DFT results

At the HSE06 on r²SCAN geometries level, an H atom (of a hydroxyl; nearest O at 0.965 and 2.89 Å; its O has Ga at 1.96 Å (which has 5 O), Zn at 2.15 Å (5 O), In at 2.63 Å (4 O)) at interstitial H (charge -1; as a hydroxyl; nearest metals Ga at 2.5 Å, Zn at 2.7 Å, In at 3.0 Å, In at 3.2 Å and Zn at 3.6 Å) in amorphous-phase InGaZnO4 (remark: such values missed their lab check, which had only other elements; a learned potential made the glass; metals trap two of the electrons, and in HSE06 such forms are almost never as stable as charge +1; includes a lasting rearrangement of the glass) shows a nuclear quadrupole coupling constant C_Q of ²H of 0.308 MHz and an electric field gradient asymmetry parameter of 0.03.

According to LAK on r²SCAN geometries, an H atom (neighbours Ga at 1.64 Å (which has 3 O), Ga at 1.86 Å (4 O), Zn at 2.18 Å (4 O); nearest O at 2.49 and 2.55 Å) at an O vacancy holding two H (charge +2; as one H on metal and a hydroxyl; the missing O was bonded to 2 Ga and 1 Zn; nearest metals Ga at 1.8 Å, Ga at 1.9 Å, Zn at 2.1 Å, Ga at 2.5 Å and Ga at 3.7 Å) in amorphous indium gallium zinc oxide with an atomic ratio of In:Ga:Zn = 2:1:1 (remark: such values missed their lab check, which had only other elements; a learned potential made the glass) has a nuclear quadrupole coupling constant C_Q of ²H of 0.086 MHz and an electric field gradient asymmetry parameter of 0.16.

At the HSE06 on r²SCAN geometries level, an H atom (of a hydroxyl; nearest O at 0.974 and 2.28 Å; its O has Zn at 2.13 Å (which has 4 O), In at 2.24 Å (5 O), In at 2.31 Å (5 O)) at interstitial H (charge -1; as a hydroxyl; nearest metals Zn at 2.6 Å, In at 2.6 Å, In at 2.7 Å, Ga at 3.0 Å and Ga at 3.1 Å) in amorphous indium gallium zinc oxide with an atomic ratio of In:Ga:Zn = 1:3:2 (remark: such values missed their lab check, which had only other elements; a learned potential made the glass; metals trap two of the electrons, and in HSE06 such forms are almost never as stable as charge +1) shows a nuclear quadrupole coupling constant C_Q of ²H of 0.278 MHz and an electric field gradient asymmetry parameter of 0.02.

At the r2SCAN level, an H atom (neighbours Ga at 1.62 Å (which has 4 O); nearest O at 2.58 and 2.63 Å) at an O vacancy holding one H (charge -1; as H on metal; the missing O was bonded to 3 Ga; nearest metals Ga at 1.8 Å, Ga at 2.4 Å, Ga at 2.5 Å, Ga at 2.6 Å and Zn at 3.0 Å) in amorphous oxide of Ga and Zn in the atomic ratio 2:1 (remark: such values missed their lab check, which had only other elements; a learned potential made the glass; metals trap two of the electrons, and in HSE06 such forms are almost never as stable as charge +1) shows a nuclear quadrupole coupling constant C_Q of ²H of 0.059 MHz and an electric field gradient asymmetry parameter of 0.12.

At the HSE06 on r²SCAN geometries level, an H atom (of a hydroxyl; nearest O at 1.002 and 1.57 Å; its O has Zn at 2.01 Å (which has 4 O), In at 2.17 Å (5 O), In at 2.30 Å (6 O)) at interstitial H (charge +1; as a hydroxyl; nearest metals Zn at 2.2 Å, Ga at 2.5 Å, In at 2.7 Å, In at 2.7 Å and In at 2.7 Å) in amorphous indium gallium zinc oxide with an atomic ratio of In:Ga:Zn = 5:1:3 (remark: such values missed their lab check, which had only other elements; a learned potential made the glass; the structure isn't a minimum in HSE06) shows a nuclear quadrupole coupling constant C_Q of ²H of 0.189 MHz and an electric field gradient asymmetry parameter of 0.04.

According to HSE06 on r²SCAN geometries, an H atom (of a hydroxyl; nearest O at 0.999 and 1.67 Å; its O has Ga at 1.87 Å (which has 4 O), Zn at 1.96 Å (4 O)) at interstitial H (charge -1; as a hydroxyl; nearest metals Ga at 2.4 Å, Zn at 2.6 Å, Zn at 2.8 Å, In at 2.9 Å and Ga at 3.0 Å) in amorphous In-Ga-Zn oxide (In:Ga:Zn = 4:2:3) (remark: such values missed their lab check, which had only other elements; a learned potential made the glass; metals trap two of the electrons, and in HSE06 such forms are almost never as stable as charge +1) has a nuclear quadrupole coupling constant C_Q of ²H of 0.195 MHz and an electric field gradient asymmetry parameter of 0.09.

According to r2SCAN, an H atom (of a hydroxyl; nearest O at 0.987 and 1.69 Å; its O has Ga at 1.87 Å (which has 4 O), Zn at 1.98 Å (4 O)) at interstitial H (charge +1; as a hydroxyl; nearest metals Zn at 2.4 Å, Ga at 2.4 Å, In at 2.4 Å, Ga at 2.8 Å and In at 2.8 Å) in amorphous indium gallium zinc oxide with an atomic ratio of In:Ga:Zn = 1:2:1 (remark: such values missed their lab check, which had only other elements; a learned potential made the glass) has a nuclear quadrupole coupling constant C_Q of ²H of 0.219 MHz and an electric field gradient asymmetry parameter of 0.12.

At the r2SCAN level, an H atom (neighbours Ga at 1.56 Å (which has 3 O); nearest O at 2.83 and 2.87 Å) at an O vacancy holding one H (charge +1; as H on metal; the missing O was bonded to 3 Ga; nearest metals Ga at 1.8 Å, Ga at 2.3 Å, Ga at 2.8 Å, Ga at 3.0 Å and Ga at 3.1 Å) in amorphous indium gallium zinc oxide with an atomic ratio of In:Ga:Zn = 1:4:1 (remark: such values missed their lab check, which had only other elements; a learned potential made the glass) shows a nuclear quadrupole coupling constant C_Q of ²H of 0.074 MHz and an electric field gradient asymmetry parameter of 0.06.

According to LAK on r²SCAN geometries, an H atom (neighbours Zn at 1.91 Å (which has 4 O), In at 1.93 Å (5 O), In at 2.08 Å (6 O); nearest O at 2.45 and 2.46 Å) at interstitial H (charge -1; as H on metal; nearest metals Zn at 1.9 Å, In at 1.9 Å, In at 2.1 Å, In at 3.2 Å and In at 3.3 Å) in amorphous In-Ga-Zn oxide (In:Ga:Zn = 2:2:1) (remark: such values missed their lab check, which had only other elements; a learned potential made the glass; usually not the lowest form at this charge) has a nuclear quadrupole coupling constant C_Q of ²H of -0.034 MHz and an electric field gradient asymmetry parameter of 0.83.

According to r2SCAN, an H atom (neighbours In at 2.05 Å (which has 4 O), In at 2.06 Å (4 O), In at 2.32 Å (5 O); nearest O at 2.62 and 2.62 Å) at an O vacancy holding two H (charge 0; as two H on metals; the missing O was bonded to 4 In; nearest metals In at 2.2 Å, In at 2.2 Å, In at 2.2 Å, In at 2.3 Å and In at 3.7 Å) in amorphous indium gallium zinc oxide with an atomic ratio of In:Ga:Zn = 4:1:1 (remark: such values missed their lab check, which had only other elements; a learned potential made the glass; includes a lasting rearrangement of the glass) has a nuclear quadrupole coupling constant C_Q of ²H of 0.026 MHz and an electric field gradient asymmetry parameter of 0.55.

At the HSE06 on r²SCAN geometries level, an H atom (neighbours Zn at 1.63 Å (which has 3 O), In at 2.10 Å (5 O); nearest O at 2.54 and 2.57 Å) at interstitial H (charge -1; as H on metal; nearest metals Zn at 1.6 Å, In at 2.1 Å, Zn at 2.6 Å, Zn at 2.7 Å and Zn at 3.1 Å) in amorphous indium gallium zinc oxide with an atomic ratio of In:Ga:Zn = 3:1:2 (remark: such values missed their lab check, which had only other elements; a learned potential made the glass; usually not the lowest form at this charge) shows a nuclear quadrupole coupling constant C_Q of ²H of 0.058 MHz and an electric field gradient asymmetry parameter of 0.27.